First-principles data

crystal	case	theory	remark	result
H in place of one Pd atom 1.9 Å below the Pd(100) surface	H sits at the side of the vacancy, whose formation is included	RPBE on rescaled rev-vdW-DF2 geometries	the same calculation in rev-vdW-DF2 missed its lab check on pure metals	substitution energy of H for Pd, H from gaseous ½ H2, Pd returned to solid Pd 0.54 eV; impurity segregation energy, E(this site) − E(same site type 3.9 Å deep) -0.33 eV
Ir substituting for one Rh atom at a depth of 0.2 Å in Al/Rh-terminated RhAl(110)	-	RPBE on rescaled rev-vdW-DF2 geometries	the same calculation in rev-vdW-DF2 missed its lab check on pure metals	substitutional formation energy E_form (Ir supplied by solid iridium, Rh removed to solid rhodium) 0.23 eV
one Ru atom filling a single Ni vacancy 1.4 Å beneath the Al-terminated (100) facet of NiAl	-	r²SCAN+rVV10 on rescaled rev-vdW-DF2 geometries	the same calculation in rev-vdW-DF2 missed its lab check on pure metals; the clean slab may be magnetic	formation energy of substitutional Ru on the Ni site, referenced to solid Ru and ferromagnetic solid Ni -0.34 eV
substitutional zinc on an tungsten site in a-Ni55W45	site average	PBEsol on r²SCAN geometries	not checked against measurements; a learned potential made the glass; only 1 site gave a value	E_sub (vs. bulk Zn and bulk W) 0.35 eV
Mg substituting for one Ti atom at a depth of 0.2 Å in Si/Ti-terminated Ti5Si3(0001)	-	BEEF-vdW on rescaled rev-vdW-DF2 geometries	the same calculation in rev-vdW-DF2 missed its lab check on pure metals	substitutional formation energy E_form (Mg supplied by solid magnesium, Ti removed to solid titanium) 0.31 eV; impurity segregation energy, E(this site) − E(same site type 5.1 Å deep) -1.08 eV
Ni-terminated δ-Ni2Si(100) with Rh substituted for one Ni atom 4.4 Å below the surface	c > a > b cell setting	RPBE on rescaled rev-vdW-DF2 geometries	the same calculation in rev-vdW-DF2 missed its lab check on pure metals; the clean slab may be magnetic	formation energy of substitutional Rh on the Ni site, referenced to solid Rh and ferromagnetic solid Ni -0.34 eV
stepped Ru(10-15) slab with one Rh-for-Ru substitution in its topmost atomic plane	-	BEEF-vdW on rescaled rev-vdW-DF2 geometries	the same calculation in rev-vdW-DF2 missed its lab check on pure metals	substitutional formation energy E_form (Rh supplied by solid rhodium, Ru removed to solid ruthenium) -0.46 eV; impurity segregation energy, E(this site) − E(same site type 3.9 Å deep) -0.46 eV
Ni in place of one Si atom in the top plane of the Mo/Si-terminated tetragonal MoSi2(110) surface	-	BEEF-vdW on rescaled rev-vdW-DF2 geometries	the same calculation in rev-vdW-DF2 missed its lab check on pure metals	substitution energy E_sub (Ni from FM bulk Ni, Si to bulk Si) 0.07 eV; impurity segregation energy, E(this site) − E(same site type 4.5 Å deep) -1.68 eV
one nickel atom incorporated substitutionally on the tantalum sublattice 3.7 Å beneath the epsilon-TaN(10-11) surface terminated by nitrogen	-	r²SCAN+rVV10 on rescaled rev-vdW-DF2 geometries	the same calculation in rev-vdW-DF2 missed its lab check on pure metals	substitution energy E_sub (Ni from FM bulk Ni, Ta to bulk Ta) 4.45 eV
In substituted for one Ti atom 4.2 Å below the TiN(100) surface	-	rev-vdW-DF2	this method missed its lab check on pure metals	ΔE for host + InH3(g) → host with In in place of one Ti + 3/2 H2(g) + Ti(s) 4.18 eV
Zr_Ni in FM Ni(111) (site depth 2.0 Å)	-	rev-vdW-DF2	this method missed its lab check on pure metals	formation energy of substitutional Zr on the Ni site, referenced to solid Zr and ferromagnetic solid Ni -1.25 eV; impurity segregation energy, E(this site) − E(same site type 4.0 Å deep) -0.36 eV
one Pd atom filling a single Mo vacancy 4.1 Å beneath the Si-terminated (110) facet of Mo3Si	-	BEEF-vdW on rescaled rev-vdW-DF2 geometries	the same calculation in rev-vdW-DF2 missed its lab check on pure metals	substitutional formation energy E_form (Pd supplied by solid palladium, Mo removed to solid molybdenum) 1.35 eV
Ag in place of one Si atom 5.1 Å below the Si-terminated C49-TiSi2(021) surface	axes a < c < b	rev-vdW-DF2	this method missed its lab check on pure metals; the real surface would probably be partly covered by its own adatoms	substitutional formation energy E_form (Ag supplied by solid silver, Si removed to solid silicon) 1.31 eV
single S_Si defect 5.6 Å beneath the Si-terminated ZrSi2(021) surface	b > a > c	rev-vdW-DF2	this method missed its lab check on pure metals	substitution energy of S for Si (S referenced to gas-phase H2S minus H2, Si to solid Si) -0.05 eV
substitutional gallium on an zirconium site in a-ZrB2	site average	PBEsol on r²SCAN geometries	not checked against measurements; a learned potential made the glass	E_sub (vs. bulk Ga and bulk Zr) 2.68 eV
one Ag atom filling a single Si vacancy 5.4 Å beneath the Sc-terminated (010) facet of ScSi	b > a > c	rev-vdW-DF2	this method missed its lab check on pure metals	substitutional formation energy E_form (Ag supplied by solid silver, Si removed to solid silicon) 1.78 eV
Nb in place of one Al atom 4.7 Å below the Al-terminated θ-CuAl2(001) surface	-	RPBE on rescaled rev-vdW-DF2 geometries	the same calculation in rev-vdW-DF2 missed its lab check on pure metals	substitutional formation energy E_form (Nb supplied by solid niobium, Al removed to solid aluminum) 0.21 eV
substitutional lithium on an tungsten site in a-W39Si23N38	site average	r2SCAN meta-GGA	not checked against measurements; a learned potential made the glass	E_sub (vs. bulk Li and bulk W) -0.65 eV
single Sc-for-Al substitution 2.2 Å under the mixed Al–Ir termination of IrAl(110)	-	RPBE on rescaled rev-vdW-DF2 geometries	the same calculation in rev-vdW-DF2 missed its lab check on pure metals	substitutional formation energy E_form (Sc supplied by solid scandium, Al removed to solid aluminum) 0.05 eV; impurity segregation energy, E(this site) − E(same site type 4.4 Å deep) -0.01 eV
Zr in place of one Mo atom 0.7 Å below the stepped Mo(321) surface	-	r²SCAN+rVV10 on rescaled rev-vdW-DF2 geometries	the same calculation in rev-vdW-DF2 missed its lab check on pure metals	substitutional formation energy E_form (Zr supplied by solid zirconium, Mo removed to solid molybdenum) -1.09 eV; impurity segregation energy, E(this site) − E(same site type 4.0 Å deep) -0.93 eV
substitutional rhenium on an tantalum site in a-Ta39Al14N47	site average	RPBE on r²SCAN geometries	not checked against measurements; a learned potential made the glass	E_sub (vs. bulk Re and bulk Ta) 2.13 eV
Nb in place of one Si atom 1.5 Å below the Si-terminated IrSi(011) surface	axes b < a < c	r²SCAN+rVV10 on rescaled rev-vdW-DF2 geometries	the same calculation in rev-vdW-DF2 missed its lab check on pure metals; a whole plane shifted sideways, so it may depend on the slab's size	substitutional formation energy E_form (Nb supplied by solid niobium, Si removed to solid silicon) 1.26 eV
Mn in place of one Cu atom 1.8 Å below the Cu(100) surface	-	BEEF-vdW on rescaled rev-vdW-DF2 geometries	the same calculation in rev-vdW-DF2 missed its lab check on pure metals	substitutional incorporation energy of an isolated Mn atom, with the displaced Cu placed in solid Cu -3.03 eV; impurity segregation energy, E(this site) − E(same site type 5.4 Å deep) -0.03 eV
In in place of one Ti atom 0.8 Å below the Si/Ti-terminated TiSi(210) surface	axes b < c < a, In relaxes off the site	rev-vdW-DF2	this method missed its lab check on pure metals	ΔE for host + InH3(g) → host with In in place of one Ti + 3/2 H2(g) + Ti(s) 0.02 eV; impurity segregation energy, E(this site) − E(same site type 5.1 Å deep) -1.93 eV
Hf substituting for one Ru atom at a depth of 4.2 Å in Al/Ru-terminated RuAl(110)	-	rev-vdW-DF2	this method missed its lab check on pure metals	substitutional formation energy E_form (Hf supplied by solid hafnium, Ru removed to solid ruthenium) 0.21 eV
Hf in place of one Si atom 3.3 Å below the Ni/Si-terminated NiSi(010) surface	axes b < a < c	BEEF-vdW on rescaled rev-vdW-DF2 geometries	the same calculation in rev-vdW-DF2 missed its lab check on pure metals	substitutional formation energy E_form (Hf supplied by solid hafnium, Si removed to solid silicon) 0.31 eV; impurity segregation energy, E(this site) − E(same site type 5.0 Å deep) -0.46 eV
Nb on Ti's site in amorphous Ti35Al15N50	mean over sites	RPBE on r²SCAN geometries	not checked against measurements; a learned potential made the glass	E_sub (vs. bulk Nb and bulk Ti) 1.16 eV
substitutional potassium on an ruthenium site in a-Ru80P20	site average	RPBE on r²SCAN geometries	not checked against measurements; a learned potential made the glass	E_sub (vs. bulk K and bulk Ru) 4.31 eV
Nb substituting for one Si atom at a depth of 1.9 Å in Co/Si-terminated CoSi2(110)	-	BEEF-vdW on rescaled rev-vdW-DF2 geometries	the same calculation in rev-vdW-DF2 missed its lab check on pure metals	substitutional formation energy E_form (Nb supplied by solid niobium, Si removed to solid silicon) 0.30 eV; impurity segregation energy, E(this site) − E(same site type 3.8 Å deep) -0.19 eV
single substitutional Nb impurity in the surface plane of Rh(110)	-	BEEF-vdW on rescaled rev-vdW-DF2 geometries	the same calculation in rev-vdW-DF2 missed its lab check on pure metals	substitutional formation energy E_form (Nb supplied by solid niobium, Rh removed to solid rhodium) -1.49 eV; impurity segregation energy, E(this site) − E(same site type 5.2 Å deep) 0.41 eV
substitutional tin on an ruthenium site in a-Ru72B28	site average	RPBE on r²SCAN geometries	not checked against measurements; a learned potential made the glass	E_sub (vs. bulk Sn and bulk Ru) 0.51 eV
single substitutional Nb impurity in the surface plane of Ta(110)	-	rev-vdW-DF2	this method missed its lab check on pure metals	substitutional formation energy E_form (Nb supplied by solid niobium, Ta removed to solid tantalum) -0.19 eV; impurity segregation energy, E(this site) − E(same site type 4.6 Å deep) -0.18 eV